| Formula | Symmetry | Method | Separation between the selenium atom and each of its 4 nearest zinc atoms [Å] | Radial force constant kr between Se and each of its 4 nearest Zn neighbours [eV/Å²] |
|---|---|---|---|---|
| zinc-blende ZnSe | F-43m | GGA-PBEsol | 2.44 | 4.1 |